Computed values

- precursor complex in the gas-phase ligand metathesis of Ga(C$_{2}$H$_{5}$)$_{3}$ with SiH$_{3}$N(CH$_{3}$)$_{2}$ yielding Ga(N(CH$_{3}$)$_{2}$)(C$_{2}$H$_{5}$)$_{2}$ and SiH$_{3}$CH$_{2}$CH$_{3}$, in the singlet electronic state: ωB97X-D3(BJ) scissile Ga–C bond distance 2.00 Å, Mayer bond order (MBO) of the Ga–C bond cleaved during the reaction 1.01, scissile Si–N bond distance 1.77 Å, Mayer bond order (MBO) of the Si–N bond cleaved during the reaction 0.92, d(Ga–N) for the bond formed by the reaction 2.19 Å, Mayer bond order (MBO) of the Ga–N bond created during the reaction 0.33